DFT-HSE06 predicts that As on O's site in alpha-Al2O3 (R-3c) has a distance between As and its nearest neighbor O in the +4 charge state of 1.75 Å and an As displacement from the ideal lattice site, charge state +4 of 1.17 Å.

r2SCAN+rVV10 predicts that Ru_2 supported on the 0.5 ML (2×1) phase of O chemisorbed in the threefold hollows of Mo(110) (lowest-energy motif found, surface reactions not excluded) (remark: this method missed its lab check; may include a change of the surface itself; it reacts with the surface, and a lower structure may well be missing) has an energy released per atom when isolated adatoms aggregate into the cluster (positive if exothermic) of 0.25 eV.

r2SCAN molecular dynamics gives one impact of a neutral 25 eV Ar atom on hydroxylated monoclinic HfO2(-111) with 2.3 singly coordinated and 2.3 bridging OH groups per nm² (incident at 0° to the surface normal, trajectory 0.89 Å and 1.97 Å from two O atoms at 1.8 Å and 1.3 Å below the top respectively, 0 K slab, depth zero at the host's highest atom and increasing inward) (remark: the total energy wasn't well conserved; one trajectory, not a mean) a ΔE_pot at 37.8 fs of 13.12 eV, a ΔE_pot at 52.5 fs of 14.08 eV, a ΔE_pot at 94.5 fs of 13.08 eV, a ΔE_pot at 111 fs of 13.75 eV, a ΔE_pot at 127.5 fs of 14.35 eV and a ΔE_pot at 160.5 fs of 12.08 eV.

PBEsol on HSE06 geometries gives a defect pair of beryllium at the aluminum position and the nitrogen vacancy in 2H-AlN (charge -1, spin 1/2, about Cs symmetry, nucleus: N with 4 Al at 1.88 to 1.91 Å, 1.91 Å from the atom with the most spin, mean of 2 alike) an isotropic hyperfine parameter A_iso of ¹⁴N of 15.5 MHz, a dipolar hyperfine coupling T of ¹⁴N (A∥ = A_iso + 2T) of 1.15 MHz, a ¹⁴N quadrupole coupling constant e²qQ/h of 0.14 MHz and a spin density integrated over the atom's Voronoi cell of 0.029 electrons.

DD-RSH-CAM predicts that lanthanum at the indium position in Al3InP4 (P-43m, cubic) (ordered phase of the alloy) has a spectral width of the emission at T = 300 K (e⁻ capture, initial q = +1) of 0.31 eV.

DFT-r2SCAN gives interstitial Mn in cubic Y2O3 (Ia-3) (in the lowest form on its migration path) (remark: a rival form or path lies close; not checked against measurements) a relaxation volume in charge state +2 with the Fermi level at the valence band maximum of 12.1 Å3 and a trace of the relaxation volume tensor for q = +2, EF at the CBM of 20.8 Å3.

RPBE//r2SCAN+rVV10 predicts that the reaction Ti(NMe2)4 → Ti(NMe2)3* + NMe2* (dissociative adsorption) on clean tantalum (110) surface (in-plane supercell area 1.23 nm²) (remark: r2SCAN+rVV10 missed its lab check on barriers; its electronic state is in doubt) has an Ea from the adsorbed state of 0.46 eV, an ETS − E(separated reactants) of 0.50 eV, a reverse barrier of 0.11 eV and an overall reaction barrier, maximum energy rise from any state to a subsequent state of 0.50 eV.

rev-vdW-DF2 predicts that the decomposition of surface-bound Si3H8 to surface-bound SiH3SiH2SiH2 and H on Si-terminated IrSi(011) (b < a < c) bearing an Si precoverage of 7.6 per nm² (slab cell with a surface area of 1.57 nm²) (remark: this method missed its lab check on clean surfaces' barriers; it binds differently on the clean surface; the clean surface's value is doubtful) has a coverage-induced shift of the transition-state energy from its clean-surface value, both relative to the gas phase of 0.45 eV.

r2SCAN ΔSCF on HSE06 geometries gives an N atom (bonded to 4 Ga at 1.86 to 2.01 Å; 3.2 Å from the defect's centre; 6.1 Å into the GaN from the interface at the N face (000-1) of GaN) at an N vacancy (charge +3; 6.2 Å into the GaN from the interface at the N face (000-1) of GaN) in a stack of pseudomorphic Al0.25Ga0.75N on GaN(0001) (remark: atoms' shifts narrowly missed their lab check; one small model of the interface; the alloy is an ordered stand-in) a XPS binding-energy shift of N 1s from the same atom's defect-free value of 1.22 eV.

harmonic transition-state theory on optB88-vdW//rev-vdW-DF2 predicts that AlH(CH3)2* → AlH(CH3)* + CH3* on Al/Rh-terminated RhAl(110) with 15.8 Rh/nm² preadsorbed (slab cell with a surface area of 1.01 nm²) (remark: the same calculation in rev-vdW-DF2 missed its lab check on clean surfaces' barriers; a bond is so stretched that an adsorbate may be little more than its pieces; a pose with a barely broken bond is lower; an adsorbed state may be short-lived; the barrier may be far too high, as the top wasn't joined to the reactant; no saddle, as the path falls straight to the products) has a log10 of the reverse reaction rate per site in s⁻¹ at unit coverages and 300 °C of 6.3.

DFT-r2SCAN gives a Zn atom (with a share of the trapped electrons; neighbours O at 2.01, 2.07 and 2.16 Å; nearest metal Zn at 2.44 Å; 1.72 Å from the defect) at an O vacancy (charge 0; the missing O was bonded to 4 Zn; nearest metals Zn at 1.5 Å, Zn at 1.7 Å, Zn at 2.4 Å, Zn at 2.9 Å and Zn at 3.0 Å) in amorphous Ga-Zn mixed oxide with a molar Ga-to-Zn ratio of 1:5 (remark: such values missed their lab check; a learned potential made the glass; includes a lasting rearrangement of the glass) a ⁶⁷Zn quadrupolar coupling constant C_Q of 16.8 MHz and an electric-field-gradient (EFG) asymmetry η of 0.79.

HISS gives a V_O–H complex near the Ge(001)/HfO2 interface (located 0.4 Å into the amorphous HfO2 film from interface 1, the upper (001) germanium surface) (remark: one site in one model; a metastable level in HSE06; the passivant doesn't stay bonded at the defect; includes a wider rearrangement of the stack; the same calculation in HSE06 missed its lab check) a 0/-1 trap level above the germanium valence band edge of 0.43 eV.

LAK with a full core hole on r2SCAN geometries gives an O atom (neighbours Ga at 1.86 Å (which has 4 O), Ga at 1.94 Å (5 O), Zn at 2.10 Å (4 O)) in amorphous Ga-Zn mixed oxide with a molar Ga-to-Zn ratio of 1:2 (quenched structure 6, no defects, broadening of 1 eV, energy axis shifted so the ZnO peak matches experiment) (remark: such values missed their lab check; a learned potential made the glass) an oxygen K-edge photoabsorption onset (defined by σ reaching 0.25 Mb) of 532.24 eV, an E_centroid (O K-edge XAS, 528–548 eV) of 538.35 eV, a 1st peak energy in O K-XANES (of 2 peaks) of 534.0 eV and an energy of the 2nd of 2 maxima in the oxygen K-edge X-ray absorption spectrum of 542.8 eV.

DFT-HSE06 predicts that a defect pair of yttrium at the titanium position and yttrium at the titanium position in anatase (O2Ti) (charge -1, spin 1/2, about C1 symmetry, nucleus: Y with 6 O at 2.09 to 2.37 Å, part of the defect, 2.37 Å from the atom with the most spin) (remark: the isotropic part lacks core polarization) has an isotropic hyperfine constant a of yttrium-89 of 4.12 MHz and an axial component b of the ⁸⁹Y hyperfine tensor (where A∥ = a + 2b) of -0.40 MHz.

RPBE on rescaled r2SCAN geometries predicts that the O-O pair (O off-centre on a vacant Ni site) in NiSi (Pnma) (MnP type structure, 96-site supercell, 2.50 Å apart, on lattice sites 2.65 Å apart, sharing no host neighbours, each O beside 3 Si) (remark: not checked against measurements; may include binding to the vacancy beside O) has an E_bind (> 0 attractive, < 0 repulsive) of 1.472 eV.

r2SCAN+rVV10 gives a lone Sn adatom at a square-microfaceted A step on Rh(111) (remark: this method missed its lab check on metal adatoms; the slab's magnetism may be an artefact) a step-foot adsorption energy, E_ads = E(slab+atom) − E(slab) − E(atom) of -6.018 eV.